Calculated properties

Task: estimate the r2SCAN result for Sn3GeO8 [Immm].
Answer: average Bader charge of Sn 2.63 e, average Bader charge of Ge 2.55 e and average Bader charge of O -1.30 e

Q: What does r2SCAN+rVV10 give for Br6In3Y [P21/c, No. 14]?
A: The average Bader charge of Y is 2.08 e, the average Bader charge of In is 0.75 e and the average Bader charge of Br is -0.72 e.

Task: estimate the r2SCAN result for FeInLa4 [Immm, No. 71].
Answer: average Bader charge of La 0.78 e, average Bader charge of Fe -1.30 e and average Bader charge of In -1.82 e

Task: estimate the r2SCAN+rVV10 result for C9H14BrNO [Cc, No. 9].
Answer: average Bader charge of C 0.11 e, average Bader charge of H 0.04 e, average Bader charge of O -0.65 e, average Bader charge of N -0.61 e and average Bader charge of Br -0.18 e

Task: estimate the r2SCAN result for ScZrNiCu [F-43m].
Answer: average Bader charge of Sc 1.52 e, average Bader charge of Zr 1.35 e, average Bader charge of Ni -1.58 e and average Bader charge of Cu -1.28 e

Task: estimate the r2SCAN result for Al8LaY3 [R3m, No. 160].
Answer: average Bader charge of La 1.02 e, average Bader charge of Y 1.40 e and average Bader charge of Al -0.65 e

Task: estimate the r2SCAN result for Pt4Si4Zr3 [Immm, No. 71].
Answer: average Bader charge of Zr 1.65 e, average Bader charge of Pt -1.47 e and average Bader charge of Si 0.23 e

Q: What does r2SCAN give for CaGaZn11 [C2/m, No. 12]?
A: The average Bader charge of Ca is 1.34 e, the average Bader charge of Zn is -0.10 e and the average Bader charge of Ga is -0.25 e.

Q: What does r2SCAN give for Ni2RhGe [P4/mmm]?
A: The average Bader charge of Ni is 0.05 e, the average Bader charge of Rh is -0.44 e and the average Bader charge of Ge is 0.34 e.

Task: estimate the r2SCAN result for ZrTiO4 [P2/c].
Answer: average Bader charge of Zr 2.71 e, average Bader charge of Ti 2.34 e and average Bader charge of O -1.26 e

Q: What does r2SCAN give for caesium trifluoride [R-3m, No. 166]?
A: The average Bader charge of Cs is 0.96 e and the average Bader charge of F is -0.32 e.

Q: What does r2SCAN+U give for GeMnO4 [Cmmm, No. 65]?
A: The average Bader charge of Mn is 2.08 e, the average Bader charge of Ge is 2.59 e and the average Bader charge of O is -1.17 e.

Q: What does r2SCAN give for AlNi6V [P4/mmm, No. 123]?
A: The average Bader charge of V is 1.17 e, the average Bader charge of Ni is -0.53 e and the average Bader charge of Al is 2.01 e.

Q: What does r2SCAN give for ZrTi2Pd9 [P4/mmm]?
A: The average Bader charge of Zr is 1.81 e, the average Bader charge of Ti is 1.57 e and the average Bader charge of Pd is -0.55 e.

Task: estimate the r2SCAN+U result for RbCrF5 [Pmc21].
Answer: average Bader charge of Rb 0.94 e, average Bader charge of Cr 2.32 e and average Bader charge of F -0.65 e

Task: estimate the r2SCAN result for La2Ru2Ge [C2/c].
Answer: average Bader charge of La 1.28 e, average Bader charge of Ru -1.01 e and average Bader charge of Ge -0.53 e

Task: estimate the r2SCAN result for As7Ga8P [F-43m, No. 216].
Answer: average Bader charge of Ga 0.78 e, average Bader charge of As -0.77 e and average Bader charge of P -0.89 e

Q: What does r2SCAN give for Ba2Cu3O2Se2 [I4/mmm, No. 139]?
A: The average Bader charge of Ba is 1.47 e, the average Bader charge of Cu is 0.55 e, the average Bader charge of O is -1.28 e and the average Bader charge of Se is -1.01 e.

Task: estimate the r2SCAN result for Mg4Ru5P2 [Pbam].
Answer: average Bader charge of Mg 1.56 e, average Bader charge of Ru -1.11 e and average Bader charge of P -0.35 e

Task: estimate the r2SCAN result for NaTbSi2O6 [P21/c].
Answer: average Bader charge of Na 0.90 e, average Bader charge of Tb 2.29 e, average Bader charge of Si 3.32 e and average Bader charge of O -1.64 e

Task: estimate the r2SCAN+rVV10 result for AuBaPdSb2 [P21/m, No. 11].
Answer: average Bader charge of Ba 1.30 e, average Bader charge of Pd -0.68 e, average Bader charge of Au -0.62 e and average Bader charge of Sb 0.00 e

Task: estimate the r2SCAN result for CuRu2Y3 [P4/mmm, No. 123].
Answer: average Bader charge of Y 1.50 e, average Bader charge of Ru -1.67 e and average Bader charge of Cu -1.16 e

Q: What does r2SCAN give for Ca2Cu3Ni [P63/mmc, No. 194]?
A: The average Bader charge of Ca is 1.27 e, the average Bader charge of Ni is -0.75 e and the average Bader charge of Cu is -0.60 e.

Task: estimate the r2SCAN+rVV10 result for CsInS2 [C2/c].
Answer: average Bader charge of Cs 0.82 e, average Bader charge of In 1.31 e and average Bader charge of S -1.07 e